Computed values

We ran r2SCAN molecular dynamics on the recoil ejection of NH from the surface of β-Si3N4(0001) with 6.0 F and 6.0 NH per nm² (kick 50° from the outward normal at a random open azimuth to the group NH as a whole, which has 2 N-Si bonds to the surface and whose N lies 1.32 Å below the highest atom, 1.50 nm² cell at 0 K, one trajectory after a recoil of 11.63 eV) and found that its F<sub>restoring</sub> on NH at t = 106.51 fs is 0.02 eV/Å.